Computed values

RPBE//rev-vdW-DF2 predicts that SiCl<sub>4</sub>(ads) → SiCl<sub>3</sub>(ads) + Cl(ads) on iPr-amd-precovered (1.3 nm⁻²) Co/Si-terminated CoSi(100) (1.56 nm² cell, iPr-amd: N,N'-diisopropylacetamidinate) (remark: DFT didn't follow the whole path; the reactant is unbound in this method, so this means little) has an activation energy from the adsorbed reactant of 0.76 eV.